Computed values

Compound, Space group, Case, Theory, Result
In3GaSe4, P-6m2, "Sb_Se center (site 1 of 4), site fraction 1/24", DFT (LDA), calculated HOMO-LUMO gap 0.000 eV
Al3GaP2As2, P-1, -, hybrid DFT (HSE06), mean Al–neighbor distance (4 nearest neighbors) 2.465 Å
Hf3S2SeTe3, P31m, -, optB88-vdW, elastic stiffness coefficient c33 37.53 GPa; elastic stiffness coefficient c44 10.19 GPa; Poisson's ratio (Hill) 0.240
Cd3SnSe4, P4/mmm, "V_Se⁰ center (next to 2 Cd and 4 Sn), 32-atom supercell, elemental reference states", DFT (r2SCAN), E_form 1.95 eV
BaSrZn2, R3m, "Zn_i⁰ center, calculated in a cell of 28 atoms", DFT (PBEsol), density of states within about 0.4 eV of the Fermi energy 0.935 states/eV per atom
NaSnBr3, -, sheet, DFT (PBEsol), ionization energy 6.25 eV
TaW2Mo5, I4/mmm, "W-site vanadium, site fraction 1/8", DFT (PBEsol), density of states within about 0.4 eV of the Fermi energy 0.484 states/eV per atom
Co4Pd8NiPt3, R3m, -, SOGGA11, net magnetization 0.73 μ_B/atom
YNbSi, P4/nmm, "(100) surface, 13.9 Å film", SCAN+rVV10, work function φ 3.83 eV
Ta4Ir5Zn, P4/mmm, -, DFT (r2SCAN), a 2.901 Å; lattice parameter c 18.33 Å; ρ_calc 18.84 g/cm³; avg. NN distance rNN 2.735 Å; separation of the closest pair of atoms 2.644 Å
Au2AgZn(110) surface, P4/mmm, d_slab = 8.3 Å, WC, work function φ 4.61 eV
YNi4Zn8, C2/m, -, rMS-RPBEl, density of states within about 0.4 eV of the Fermi energy 0.502 states/eV per atom